RPBE gives CrSi2-type Sn$_{2}$Hf(11$\bar{2}$1) (remark: on (11−21), O next to Hf, H to Hf and Sn) an E$_{ads}$(dissociated H$_{2}$O, adjacent fragments, RPBE) of -1.21 eV.
RPBE predicts that Ga$_{6}$Co$_{5}$(001) [Immm, #71] (remark: on (001), O next to Co and Ga, H to Co) has an E$_{ads}$(dissociated H$_{2}$O, adjacent fragments, RPBE) of 0.29 eV.
RPBE predicts that Co$_{4}$Fe$_{3}$(110) [I4/mmm, #139] (remark: on (110), next to Co and Fe) has an E$_{ads}$(dissociated H$_{2}$O, adjacent fragments, RPBE) of -0.92 eV.
RPBE predicts that Ni$_{16}$Hf$_{6}$Ge$_{7}$(110) [Fm$\bar{3}$m, #225] (remark: on the Hf2Ni8Ge3 side of (110), next to Hf and Ni) has an E$_{ads}$(dissociated H$_{2}$O, adjacent fragments, RPBE) of -1.95 eV.
RPBE predicts that Ti$_{4}$C$_{3}$N(100) [Pm$\bar{3}$m, #221] (remark: on the Ti2CN side of (100), O next to Ti, H to C) has an E$_{ads}$(dissociated H$_{2}$O, adjacent fragments, RPBE) of -0.26 eV.